Simulation summary

r2SCAN predicts that the (010) surface of RbBeCl3 (Cmc21) (13.7 Å film) has an EA of 1.15 eV.
rVV10 predicts that a neutral interstitial B atom (B_i) in La2Ir3CuP4 (P-4m2) (30-atom cell, from the pure elements) (remark: doubtful: it includes the strain energy of another functional's geometry) has a ΔEf of 2.25 eV.
optB86b-vdW predicts that an Ag atom occupying a Ru lattice site (AgRu) (site 2 of 2) in Ru3Pt5 (P4/mmm) (16.7% Ag) has an average DOS within approximately ±0.4 eV of the Fermi level of 1.316 states/eV per atom.
r2SCAN gives a Zn atom occupying an Al lattice site (ZnAl) (site 2 of 5) in La2AgAl7 (P-4m2) (1 in 28) an a-axis lattice constant of 4.362 Å, a c of 11.07 Å, a doped-site bond distance d_avg, averaged over the 4 nearest neighbours of 2.602 Å and a change in average atomic volume of -0.369 %.
r2SCAN predicts that a Zn atom occupying a Cu lattice site (ZnCu) (next to 3 Cu and 3 Si) in ordered CaCu2Si0.5Ge0.5 (P-3m1) (1 in 16) has a substitution energy of 0.14 eV.
PET-OMat-S (machine-learned potential) predicts that the (110) surface of RuFeIrSi (F-43m) (6.2 Å film) has a surface formation energy of 1.74 J/m^2.
HSE06 gives the (010) surface of ScBiSe3 (P21/m) (7.9 Å film) an EA of 3.96 eV.
HSE06 gives a neutral P vacancy (VP) (site 5 of 5) in In4Ga2P5As (Pm) (24-atom cell, from the pure elements) (remark: doubtful: it includes the strain energy of another functional's geometry) a ΔEf of 2.70 eV.
PBEsol predicts that Fe2CoPtNi2 (P4mm) has a lowest Γ-point phonon frequency excluding acoustic modes (imaginary reported as negative) of 79.20 cm^-1.
WC predicts that L12 Fe3Ni(111) surface (4.0 Å film) has a total magnetic moment per atom of 2.22 Bohr magnetons per atom.
r2SCAN gives NiCu (Pmma) a mean atomic volume of 10.9 Å^3/atom.
HSE06 gives a 2D sheet of V2MnBr6 (C2/m) (1 layer) (remark: not the ground state) a highest spin magnetic moment among all atomic sites of 4.665 Bohr magnetons.
r2SCAN predicts that an In atom occupying an Au lattice site (InAu) (site 1 of 2) in La2Au3Ag (Fmmm) (1 in 18) has an average DOS within approximately ±0.4 eV of the Fermi level of 0.694 states/eV per atom.
PBEsol+DMFT gives Mn2FeGaN (P4/mmm) a maximum dynamically screened moment of a d shell in the paramagnetic state of 1.362 Bohr magnetons and a largest instantaneous d-shell magnetic moment of 2.347 Bohr magnetons.
r2SCAN+rVV10 gives Cd substituting for Al in Ac2VAlO6 (Fm-3m) (1 in 4) a net spin magnetisation per cell of 7 Bohr magnetons and a highest spin magnetic moment among all atomic sites of 1.903 Bohr magnetons.
HISS gives the (100) surface of CaGa2Sn (Pnma) (10.7 Å film) (remark: doubtful) a work function of 3.78 eV.
HSE06 gives a Cs atom occupying a Rb lattice site (CsRb) (site 1 of 2) in Rb3InI4 (Cmmm) (1 in 12) a calculated largest gap near EF of 3.701 eV and a calculated gap between the highest occupied and lowest unoccupied levels of 3.701 eV.
HSEsol predicts that Ga6AlN3P4 (R3m) has a calculated gap between the highest occupied and lowest unoccupied levels of 0.000 eV.
optB88-vdW predicts that an In atom occupying a Ta lattice site (InTa) in TaS2 (R-3m) (25% In) has an average DOS within approximately ±0.4 eV of the Fermi level of 0.374 states/eV per atom.
HSE06 predicts that In3Ga4PAs6 (Cm) has an E_f of -0.40 eV atom⁻¹.
PBEsol+DMFT predicts that Cr2Pd2C (R-3m) has a maximum dynamically screened moment of a d shell in the paramagnetic state of 0.494 Bohr magnetons, a largest instantaneous d-shell magnetic moment of 2.002 Bohr magnetons and a quasiparticle mass enhancement of 1.382.
LDA predicts that PbTiO3(010) surface (C2/m) (5.7 Å film) has an EA of 3.24 eV.
PBEsol predicts that Zr5C2N3 (I4/mmm) has a compression modulus of 256 GPa.
r2SCAN predicts that Li3VOF5 (P1) has a calculated largest gap near EF of 2.751 eV and a calculated gap between the highest occupied and lowest unoccupied levels of 1.962 eV.